{"compound": "CH3N(CH2)NH2 on the (111) surface of rhodium", "method": "r2SCAN+rVV10//rev-vdW-DF2", "remark": "the same calculation in rev-vdW-DF2 missed its lab check; the slab's lower magnetic state isn't used", "formation energy E_f with respect to gaseous CH4, NH3 and H2 [eV]": 2.05}
{"compound": "hydrogen interstitial near the heterointerface of an amorphous HfO2 film on amorphous Al2O3", "system": "d = 0.8 Å from interface 2 into a-Al2O3, bonding: 1 O (q = +1), 2 Hf (q = -1), E_F = VBM of a-HfO2, reference: molecular H2", "method": "r2SCAN meta-GGA", "remark": "one site in one model; the H stays a proton, with its electrons on the stack's own atoms; a charge may be bound only by the small cell; not checked against measurements", "formation energy for a defect charge of 0 [eV]": 2.05}
{"compound": "N_O in a-InGaZnO4", "system": "E_F at CBM, vs. ½N2 and ½O2, original O-site coordination: 1 Ga (2.02 Å) + 3 In (2.11, 2.16, 2.29 Å)", "method": "HSE06 (relaxed in HSE06)", "remark": "a learned potential made the glass; not checked against measurements, and a related check on crystals missed; one site in one model", "energy of formation for charge state 0 [eV]": 5.11, "energy of formation for charge state -1 [eV]": 3.92}
{"compound": "CH3C(C)C on the (111) surface of iridium", "method": "r2SCAN+rVV10//rev-vdW-DF2", "remark": "the same calculation in rev-vdW-DF2 missed its lab check", "energy of formation from CH4(g) and H2(g) [eV]": 4.40}
{"compound": "CCC on Si-terminated RhSi(011) (MnP prototype, axes b < a < c)", "method": "r2SCAN+rVV10//rev-vdW-DF2", "remark": "the same calculation in rev-vdW-DF2 missed its lab check", "energy of formation from CH4(g) and H2(g) [eV]": 7.12}
{"compound": "hydrogen interstitial near the heterointerface of an amorphous HfO2 film on amorphous SiO2", "system": "d = 0.5 Å from interface 2 into a-SiO2, bonding: 1 O (q = +1), 1 Si (q = -1), E_F = VBM of a-HfO2, reference: molecular H2", "method": "HSE06 hybrid DFT", "remark": "one site in one model; not checked against measurements", "formation energy for a defect charge of +1 [eV]": -3.50, "formation energy for a defect charge of -1 [eV]": 4.63}
{"compound": "F_O in amorphous In-Ga-Zn-O (In:Ga:Zn = 3:1:2)", "system": "for E_F at the conduction band minimum and ½F2 and ½O2 reservoirs, at the oxygen site formerly bound to indium at 2.07, 2.13 and 2.15 Å", "method": "HISS", "remark": "a learned potential made the glass; not checked against measurements; one site in one model; the ion has left its site, so it's more like an interstitial near a neutral vacancy", "energy of formation for charge state -1 [eV]": 0.06}
{"compound": "CH3NCH adsorbed on Si-terminated ZrSi2(021) (axes c < a < b)", "method": "RPBE//rev-vdW-DF2", "remark": "the same calculation in rev-vdW-DF2 missed its lab check", "formation energy E_f with respect to gaseous CH4, NH3 and H2 [eV]": 2.56}
{"compound": "interstitial O in amorphous In-Ga oxide (In:Ga = 1:1)", "system": "at a site where it rests at charge 0 as a peroxide ion, with O bonded to In at 2.19 Å, In at 2.24 Å, Ga at 2.33 Å, and O bonded to Ga at 1.87 Å, In at 2.36 Å, Fermi level at the conduction band minimum, against ½O2", "method": "HSE06 hybrid DFT", "remark": "a learned potential made the glass; not checked against measurements, and a related check on crystals missed; one site in one model", "energy of formation for charge state 0 [eV]": 1.21, "energy of formation for charge state -2 [eV]": -0.40}
{"compound": "F_i defect in amorphous In-Ga-Zn oxide, cation ratio In:Ga:Zn = 2:1:2", "system": "site of a three-coordinate fluoride anion at charge -1, F bound to two In atoms at 2.12 and 2.48 Å and one Zn at 2.39 Å, Fermi energy at the conduction band edge, with respect to ½F2", "method": "HISS", "remark": "a learned potential made the glass; not checked against measurements; one site in one model", "energy of formation for charge state -1 [eV]": -3.91}
{"compound": "CHC on Si-terminated NbSi2(10-12)", "method": "rev-vdW-DF2", "remark": "this method missed its lab check", "energy of formation from CH4(g) and H2(g) [eV]": 2.11}
{"compound": "O-site F in amorphous Ga-Zn mixed oxide ([Ga]:[Zn] = 1:2)", "system": "E_F at CBM, vs. ½F2 and ½O2, original O-site coordination: 1 Ga (1.85 Å) + 3 Zn (1.97, 2.02, 2.12 Å)", "method": "DD-PBE0", "remark": "a learned potential made the glass; not checked against measurements; one site in one model", "energy of formation for charge state +1 [eV]": -0.15, "energy of formation for charge state -1 [eV]": -0.74}
{"compound": "Ga vacancy near the interface of Al2O3 on GaN(0001)", "system": "0.8 Å into the GaN from interface 1, the Ga face, (0001), of GaN against Al2O3, at a site bonded to 3 N + 1 O, Fermi level at the VBM of GaN, against α-Ga", "method": "HSE06 hybrid DFT", "remark": "one site in one model; includes a wider rearrangement of the stack; not converged with the cell's size; a hybrid's energy for a metal is a doubtful reference; not checked against measurements", "formation energy for a defect charge of -2 [eV]": 10.19, "formation energy for a defect charge of -3 [eV]": 12.37}
{"compound": "MoO(PhEt) adsorbed on Mo(110)", "system": "PhEt: ethylbenzene", "method": "rev-vdW-DF2", "remark": "this method missed its lab check", "ΔE_form (ref. Mo(s), CH4(g), H2O(g), H2(g)) [eV]": 4.28}
{"compound": "Ni(CH3N(CH3)CH2CHN(CH3)CH3) on the Ni(111) surface", "method": "optB88-vdW//rev-vdW-DF2", "remark": "the same calculation in rev-vdW-DF2 missed its lab check", "ΔE_form (ref. Ni(s), CH4(g), NH3(g), H2(g)) [eV]": 5.13}
{"compound": "TiHCl3 adsorbed on Al-terminated γ-TiAl(110)", "method": "r2SCAN+rVV10//rev-vdW-DF2", "remark": "the same calculation in rev-vdW-DF2 missed its lab check; the slab's lower magnetic state isn't used", "E_f [reference phases: Ti(s), HCl(g), H2(g)] [eV]": -6.40}